Calculated properties

LiY4Ru3 (space group P4/mmm) by DFT-r2SCAN -> colour parameter L* 78, redness (a*) -3, CIE b* 8, CIELAB chroma C* 9
La2Ir4AsP3 (space group P-4m2) by DFT-r2SCAN -> 4s orbital population per As atom (occupied states) 1.5, centroid of the occupied As 4s PDOS (EF = 0) -12.30 eV, 4p orbital population per As atom (occupied states) 3.4, centroid of the occupied As 4p PDOS (EF = 0) -4.99 eV, 3p orbital population per P atom (occupied states) 3.5, centroid of the occupied P 3p PDOS (EF = 0) -5.11 eV
InGa8Al2 (space group C2/m) by DFT-r2SCAN -> E_form 0.11 eV atom⁻¹
orthorhombic Sc₄CuS₂ (space group Cmcm, #63) by DFT-r2SCAN -> real part of the dielectric constant at a wavelength of 633 nm -0.96, imaginary part of the dielectric function at 633 nm 11
tetragonal Y₂AuGa₈ (space group P4/mmm, #123) by DFT-r2SCAN -> 4p orbital population per Ga atom (occupied states) 2.0, centroid of the occupied Ga 4p PDOS (EF = 0) -3.65 eV
Na2CuNiF7 (space group Imma) by r2SCAN+U -> cell volume per atom 12.0 Å³/atom
triclinic ZnF₆ (space group P1̄, #2) by r2SCAN+rVV10 -> hole mass along the a-axis 1.1 m_0
hexagonal TlPuO₂(CO₃) (space group P6₃/mmc, #194) by DFT-r2SCAN -> E_form -2.17 eV atom⁻¹